Simulation summary

ZrPt5Ag2 [I4/mmm] was studied in DFT-HSE06, where its DOS near EF (about ±0.2 eV) equals 0.442 states/eV per atom, its Voigt–Reuss–Hill shear modulus equals 66.67 GPa, its Hill-averaged Young's modulus equals 178.5 GPa, its elastic constant C11 equals 258.0 GPa, its elastic constant C12 equals 140.1 GPa and its elastic constant C13 equals 161.4 GPa.

Ti2SnSe6 [P-31m] was studied in DFT (LDA), where its DOS near EF (about ±0.2 eV) equals 0.385 states/eV per atom.

Ba2CaTaO6 [C2/m] (-0.5% biaxial strain in the (001) plane) was studied in MS1, where its DOS near EF (about ±0.2 eV) equals 0.937 states/eV per atom, its energy difference ΔE with respect to the unstrained lattice equals 0.484 meV/atom and its mean in-plane stress (negative in compression) equals -0.827 GPa.

Within DFT-r2SCAN, Ca2Ni4AgBi3 [P-4m2] (on the lattice of Ca2Ni4AgSb3) (remark: doubtful) is found to have a DOS near EF (about ±0.2 eV) of 0.493 states/eV per atom.

Within r²SCAN+rVV10, HfPt2Se5Te [P3m1] (-1.5% biaxial strain in the (0001) plane) (remark: doubtful: the average over energy may be far from the value at the Fermi level itself, and can even change the other way) is found to have a DOS near EF (about ±0.2 eV) of 0.105 states/eV per atom.

Bi2RuFeO6 [R-3m] was studied in rSCAN, where its DOS near EF (about ±0.2 eV) equals 0.294 states/eV per atom, its spin polarisation of the electronic states near the Fermi level equals -100 % and its maximum site-projected spin moment equals 3.958 Bohr magnetons.

ordered Hf0.5Ti0.5VN2 [Pmm2] (+1.6% uniaxial strain along [001]) was studied in TPSS, where its DOS near EF (about ±0.2 eV) equals 0.603 states/eV per atom.

Within DFT-r2SCAN, MnFe6Co [Pmm2] is found to have a DOS near EF (about ±0.2 eV) of 0.672 states/eV per atom, a spin polarisation of the electronic states near the Fermi level of -60.55 % and a maximum site-projected spin moment of 3.371 Bohr magnetons.

Within TM, CrB-type tantalum monoboride is found to have a DOS near EF (about ±0.2 eV) of 0.211 states/eV per atom and a ⟨vF⟩ of 6.567 10⁵ m/s.

Within DFT-r2SCAN, Sc2VAlO6 [R3] is found to have a DOS near EF (about ±0.2 eV) of 0.622 states/eV per atom, a spin polarisation of the electronic states near the Fermi level of 100 % and a maximum site-projected spin moment of 1.813 Bohr magnetons.

AuCu2In2 [I4mm] was studied in DFT-r2SCAN, where its DOS near EF (about ±0.2 eV) equals 0.342 states/eV per atom.

Within DFT-r2SCAN, Fe3Cu4 [R3] (+4.5% biaxial strain in the (10-10) plane) is found to have a DOS near EF (about ±0.2 eV) of 0.611 states/eV per atom, a spin polarisation of the electronic states near the Fermi level of -53.21 % and a maximum site-projected spin moment of 2.947 Bohr magnetons.

Ni5InP [P4/mmm] was studied in DFT-PBEsol, where its DOS near EF (about ±0.2 eV) equals 0.236 states/eV per atom, its Voigt–Reuss–Hill shear modulus equals 82.33 GPa, its Hill-averaged Young's modulus equals 216.4 GPa, its elastic constant C11 equals 283.8 GPa, its elastic constant C12 equals 168.2 GPa and its elastic constant C13 equals 135.2 GPa.

ordered Mg0.25Cd0.75S0.75Se0.25 [Pmmm] was studied in DFT-PBEsol, where its DOS near EF (about ±0.2 eV) equals 0.098 states/eV per atom.

Within DFT-PBEsol, W3BC3 [Imm2] is found to have a DOS near EF (about ±0.2 eV) of 0.520 states/eV per atom.

Within PBEsol+D3(BJ)+SOC, CeN [Fm-3m] (-0.5% biaxial strain in the (111) plane) is found to have a DOS near EF (about ±0.2 eV) of 1.534 states/eV per atom and a ⟨vF⟩ of 1.863 10⁵ m/s.

D0a MoNi3 was studied in DFT-HSE06, where its DOS near EF (about ±0.2 eV) equals 0.456 states/eV per atom.

Within DFT-r2SCAN, Pb2Ge3C [Cm] (at 4 GPa) is found to have a DOS near EF (about ±0.2 eV) of 0.102 states/eV per atom.

Within DFT-r2SCAN, MgScAu [P-62m] is found to have a DOS near EF (about ±0.2 eV) of 0.844 states/eV per atom.

Within DFT-r2SCAN, CoZrNi2Si4 [Pmm2] is found to have a DOS near EF (about ±0.2 eV) of 0.471 states/eV per atom.

Ag7In [Fmmm] was studied in rMS-RPBEl, where its DOS near EF (about ±0.2 eV) equals 0.282 states/eV per atom.

Au3Ni4In2 [C2/m] (+2% biaxial strain in the (001) plane, other dimensions held) was studied in r²SCAN+SOC, where its DOS near EF (about ±0.2 eV) equals 0.556 states/eV per atom.

hcp Ta [P63/mmc] was studied in mBEEF, where its DOS near EF (about ±0.2 eV) equals 1.190 states/eV per atom and its ⟨vF⟩ equals 5.373 10⁵ m/s.

Nb2PtAl3 [R-3m] was studied in DFT-PBEsol, where its DOS near EF (about ±0.2 eV) equals 0.488 states/eV per atom.